DFT results

Q: What does DFT-r2SCAN give for Zn(Al) in InAl3P4 (P-43m) (an ordered alloy)?
A: The dNN(Zn–P) at q = +1 is 2.38 Å and the Zn off-site displacement, q = +1 is 0.04 Å.

Q: What does DD-RSH-CAM give for Zn on Ga's site in Ga3AlP4 (P-43m) (an ordered alloy)?
A: The dNN(Zn–P) at q = -1 is 2.38 Å and the Zn off-site displacement, q = -1 is 0.00 Å.